Computed values

compound & case & method & remark & result \\
\hline
4H-SiC(0001), with one OH on each top Si atom & reaction O-H* + Ru(EtCp)2 → O-Ru(EtCp)* + EtCpH (Ru(EtCp)2 = bis(ethylcyclopentadienyl)ruthenium), 0.98 nm² cell & optB88-vdW//r2SCAN+rVV10 & r2SCAN+rVV10 missed its lab check on barriers; a higher saddle may lie on the way; crowded by its periodic images; on the hexagonally stacked one of this polytype's two terraces; the saddle covers only part of the step & activation barrier relative to the adsorbed state 2.66 eV; transition-state energy relative to the separated reactants 1.63 eV \\
Si(100)-(2×1), with one H on each dimer atom & etch step (*Si)2(*SiH)SiF + H2O(g) → (*Si)(*SiH)SiF(OH) + *SiH (H2O breaking the Si-Si back bond), 1.18 nm² cell & ωB97M-V//r2SCAN+rVV10 with a CCSD(T) cluster correction & r2SCAN+rVV10 missed its lab check on barriers & E_a from the adsorbed state 1.66 eV; transition-state energy relative to the separated reactants 1.31 eV; transition-state energy relative to the final state, E_TS − E_FS 1.70 eV; effective activation energy E_a,eff (largest uphill climb from any state to a later one) 1.66 eV \\
clean TiN(100) surface & reaction Ru(tmm)(CO)3 → Ru(tmm)(CO)2* + CO* (Ru(tmm)(CO)3 = tricarbonyl(trimethylenemethane)ruthenium) at a full inhibitor layer of benzenethiol (bound by PhSH → C6H5S* + ½ H2; 2.8 per nm²), supercell area of 1.78 nm² & r2SCAN+rVV10 & not checked against measurements; a higher saddle may lie on the way; from a constrained structure, not a true saddle; its electronic state is in doubt; other bonds change too & activation barrier relative to the adsorbed state 1.30 eV \\
methylated amorphous SiO2 (a model of SiOCH), with 2.8 Si-CH3 and 1.4 OH per nm² & reaction BuCHCH2 → C6H12(CH3)* (in which the surface's Si-C bond parts, with what it took from the surface in brackets; BuCHCH2 = 1-hexene), 1.45 nm² cell & rev-vdW-DF2//r2SCAN+rVV10 & r2SCAN+rVV10 missed its lab check on barriers; one patch of a glass that a learned potential made; the slab may have a lower form & activation barrier relative to the adsorbed state 3.51 eV; transition-state energy relative to the separated reactants 2.88 eV \\
2×1 reconstruction of the clean Si(001) surface & reaction GeH4(g) → GeH3* + H* (dissociative adsorption; GeH3 goes to the Ge atom and H to the Si atom) at the two atoms of one dimer (bare Si and bare Ge), surface supercell of 2.36 nm² & rev-vdW-DF2//r2SCAN+rVV10 & r2SCAN+rVV10 missed its lab check on barriers & E_a from the adsorbed state 0.49 eV; transition-state energy relative to the separated reactants 0.02 eV; reverse barrier height E_b,rev 1.83 eV; maximum uphill energy along the reaction pathway, from any state to any later one 0.49 eV \\
a-Al₂O₃ surface at a coverage of 7.2 F nm⁻² & etch step HBr(g) → Br (on 1 Al) + H (on 1 O) (HBr splitting its H-Br bond, starting over Al and O), in-plane cell area of 1.11 nm² & HSE06-D3(BJ)//r2SCAN+rVV10 & not checked against measurements; a lower path may exist; a surface atom is also pulled from its site; one patch of a glass that a learned potential made; the surface is metastable, as it has a lower form & E_a (from the adsorbed state) 0.42 eV; transition-state energy relative to the separated reactants -0.26 eV \\
β-phase Si₃N₄(0001) with surface group densities of 6.0 nm⁻² (NH₂) and 6.0 nm⁻² (NH) & reaction N-W(NtBu)2(NMe2)* + NH3 → N-W(NtBu)2(NH2)* + HNMe2 (co-reactant's ligand exchange; following N-H* + W(NtBu)2(NMe2)2 → N-W(NtBu)2(NMe2)* + HNMe2; the grafted W is bonded to one NH of the surface), surface supercell of 1.50 nm² & RPBE//r2SCAN+rVV10 & r2SCAN+rVV10 missed its lab check on barriers & E_a from the adsorbed state 0.94 eV; transition-state energy relative to the separated reactants 1.37 eV; reverse activation barrier measured from the adsorbed final state 0.61 eV; overall energy barrier including desorption (largest rise from any state to a later one) 1.37 eV \\
Cu2O(100) with 5.6 bridging OH per nm² (a model of copper's native oxide) & reaction O-H* + Mo(NMe2)4 → O-Mo(NMe2)3* + HNMe2 (Mo(NMe2)4 = tetrakis(dimethylamido)molybdenum), 1.43 nm² cell & optB88-vdW//r2SCAN+rVV10 & r2SCAN+rVV10 missed its lab check on barriers & activation barrier relative to the adsorbed state 0.37 eV; transition-state energy relative to the separated reactants -0.79 eV \\
clean GaN(11-20) & reaction N2H4(g) → N2H3* + H* (dissociative adsorption; N2H3 goes to the Ga atom and H to the N atom) at two bonded surface atoms (bare Ga and bare N), 1.14 nm² cell & RPBE//r2SCAN+rVV10 & r2SCAN+rVV10 missed its lab check on barriers & activation energy E_a measured from the adsorbed state 1.34 eV; transition-state energy relative to the separated reactants 0.26 eV; energy barrier in the reverse direction 1.33 eV \\
amorphous Si₂N₂O surface terminated with 1.7 NH₂, 3.4 OH and 3.4 NH groups per nm² & reaction O-H* + MoCl5 → O-MoCl4* + HCl at a full inhibitor layer of (dimethylamino)trimethylsilane (bound by SiMe3(NMe2) + H* → SiC3H9* + C2H7N; 2.5 per nm²), supercell area of 1.18 nm² & HSE06-D3(BJ)//r2SCAN+rVV10 & not checked against measurements; its edge-sharing tetrahedra may be unusually reactive; its electronic state is in doubt; one patch of a glass that a learned potential made; the slab has a lower form & activation barrier relative to the adsorbed state 2.33 eV \\
bare AlN(101̄0) & reaction Mg (adatom) + Al (top layer) → Mg (top layer) + Al (adatom) (an adatom's exchange into the top layer), surface supercell of 1.23 nm² & HSE06-D3(BJ)//r2SCAN+rVV10 & not checked against measurements & energy barrier measured from an intermediate 1.65 eV; reverse barrier height E_b,rev 1.19 eV \\
Ge(111) with a monolayer of H (one on each outermost Ge atom) & etch step (*Ge)2GeF2 + HF(g) + NH3(g) → (*Ge)GeF3 + *GeH + NH3(g) (HF breaking the Ge-Ge back bond, with NH3 as the proton's relay; once the site has reacted with 1 HF), in-plane cell area of 1.25 nm² & HSE06-D3(BJ)//r2SCAN+rVV10 with a ωB97M-V cluster correction & r2SCAN+rVV10 missed its lab check on barriers & E_a (from the adsorbed state) 1.54 eV; transition-state energy relative to the separated reactants 0.57 eV; E(TS) − E(adsorbed products) 1.00 eV \\
a-HfO₂ with a surface OH coverage of 6.7 per nm² & reaction O-H* + GeH4 → O-GeH3* + H2, supercell area of 1.19 nm² & r2SCAN+rVV10 & this method missed its lab check on barriers; one patch of a glass that a learned potential made & activation barrier relative to the adsorbed state 1.50 eV; transition-state energy relative to the separated reactants 1.09 eV \\
clean GaAs(001)-β2(2×4) & reaction 2 P (top layer) → P2(g) + a dimer vacancy (desorption of a group V dimer) at the two atoms of one dimer (bare P and bare P), the dimer is a top one, 2.55 nm² cell & ωB97M-V//r2SCAN+rVV10 & not checked against measurements; a lower path may exist; no saddle was found & barrier height 3.00 eV \\
bare Cu(111) & reaction aniline → C6H6N* + H* (by C-H scission), 0.88 nm² cell & RPBE//r2SCAN+rVV10 & r2SCAN+rVV10 missed its lab check on barriers & activation barrier relative to the adsorbed state 1.34 eV; transition-state energy relative to the separated reactants 1.85 eV \\
AlN(0001), with NH2 on three in four of the top Al atoms and NH3 on the rest & reaction N-H* + Ru(cymene)(chd) → N-Ru(chd)(cymene·H)* (Ru(cymene)(chd) = (1,3-cyclohexadiene)(p-cymene)ruthenium), 1.00 nm² cell & HSE06-D3(BJ)//r2SCAN+rVV10 & r2SCAN+rVV10 missed its lab check on barriers; a lower path may exist; crowded by its periodic images; the polar slab has an unscreened field & activation barrier relative to the adsorbed state 2.88 eV; transition-state energy relative to the separated reactants 1.93 eV \\
amorphous SiO2 with one OH group to six Si (modelled as Si36O75H6) & reaction Si-O + HCl → Si-Cl + H-O of one molecule with one Si-O bond, mean over 3 typical bonds & PBE0-D3(BJ) on r2SCAN+rVV10 geometries & barely checked against measurements; the glass is a bond-switching model; probably about 0.2 eV too low, to judge by coupled cluster on molecules; at some sites the attacked bond doesn't fully break & transition-state energy above the molecule's lowest state beside the bond 1.86 eV \\
clean Si(001)-(2×1) under +1.5% biaxial strain & reaction N (adatom) + Si (top layer) → N (top layer) + Si (adatom) (an adatom's exchange into the top layer), surface supercell of 2.44 nm² & r2SCAN+rVV10 & not checked against measurements; its electronic state is in doubt & barrier height 1.24 eV; ΔE‡_rev (referenced to an intermediate) 0.85 eV \\
bare Ru(0001) & reaction C2H3O2* + NH3 → AcOH + NH2* at a full inhibitor layer of acetic acid (bound by AcOH → C2H3O2* + ½ H2; 7.6 per nm²), 1.57 nm² cell & RPBE//r2SCAN+rVV10 & r2SCAN+rVV10 missed its lab check on layers' densities and losses; includes a rearrangement of the surface & activation barrier relative to the adsorbed state 1.14 eV \\
Ag(111) with 0.9 Cl per nm² on its terrace & etch step *AgCl + *Cl → AgCl2(g) (the Ag is an adatom, and takes Cl from the terrace), 1.15 nm² cell & rev-vdW-DF2//r2SCAN+rVV10 & not checked against measurements; the saddle may be that of another motion & activation energy barrier 0.07 eV; reverse reaction barrier with the products still adsorbed 0.05 eV \\
W(110) with 0.9 F per nm² on its terrace & etch step *WO + *F → WOF(g) (the W is an adatom, and takes F from the terrace), 1.13 nm² cell & r2SCAN+rVV10 & not checked against measurements & activation energy barrier 1.06 eV; reverse reaction barrier with the products still adsorbed 2.09 eV \\
chlorine-terminated Ge(001)-2×1 surface & reaction SiH4(g) + Cl* → H* + SiH3Cl(g) (exchange with a surface group; the two bonds swap partners) at a surface Sn atom next to Ge, surface supercell of 2.56 nm² & HSE06-D3(BJ)//r2SCAN+rVV10 & not checked against measurements & E_a from the adsorbed state 1.26 eV; transition-state energy relative to the separated reactants 1.03 eV; reverse activation barrier measured from the adsorbed final state 1.26 eV; overall energy barrier including desorption (largest rise from any state to a later one) 1.26 eV \\
otherwise clean (001) surface of GaAs in the β2(2×4) structure & reaction AsH3(g) + CH3* → AsH2* + CH4(g) (exchange with a surface group; the molecule's H atom bonds to the surface group's C atom, and the rest of the molecule stays on the surface) at a surface Ga atom at the trench's edge, H adsorbed on a neighbouring As atom, 2.55 nm² slab cell & HSE06-D3(BJ)//r2SCAN+rVV10 & not checked against measurements & E_a from the adsorbed state 1.42 eV; transition-state energy relative to the separated reactants 0.58 eV; reverse activation barrier measured from the adsorbed final state 1.25 eV \\